DFT results

Formula  Space group  Case  Theory  Result
NbMo2  Fmmm, No. 69  -  DFT-r2SCAN  E_ads(O) from r2SCAN -2.33 eV
Sr22Nb10O47  P1, No. 1  -  DFT-r2SCAN  bulk modulus K 73 GPa
Ca(OTf)2 (CaC2S2O6F6)  R-3, No. 148  -  r²SCAN+rVV10  net spin moment 0.00 Bohr magnetons per atom
YAl3N4  Cm, No. 8  Ni interstitial  DFT-r2SCAN  ΔV on adding one Ni atom 19.2 Å^3; change in total cell magnetisation on addition of one nickel atom 0.00 μB
CaLaCrMoO6  Pc, No. 7  -  DFT-HSE06  calculated VBM–CBM gap 1.49 eV
HfTi2N  P63/mmc, No. 194  -  DFT-r2SCAN  net spin moment 0.00 Bohr magnetons per atom
Fe2Zn3  I4/mmm  -  DFT-r2SCAN  maximum local magnetic moment 2.77 μB; magnetization 0.93 T; spin polarization ratio at the Fermi energy (absolute value) 27 %; energy change from FM to the most stable non-FM ordering 8 meV per magnetic atom
NaSc3S4  R-3m, No. 166  -  DFT-r2SCAN  theoretical density 3.15 g/cm³; decomposition energy ΔE_d (compound minus competing phases) 7 meV per atom; cohesive energy of the solid 5.19 eV per atom; DOS(E_F) 0.41 per eV per atom